Computed values

| Compound | System | Theory | Remark | Segregation energy from an interstitial site in bulk Cu (negative if bound) [eV] |
|---|---|---|---|---|
| H in the symmetric tilt Σ3(111)/[1-10] GB of fcc Cu | substituting for Cu 3.0 Å from the boundary plane, one solute atom per 0.66 nm² | r2SCAN | this method missed its lab check; the solute relaxes over 1 Å off that site | 0.89 |